Within WC, TiN in F-43m is found to have a B0 of 215 GPa. Experimentally, TiN (Fm-3m) has a bulk modulus of 292 GPa.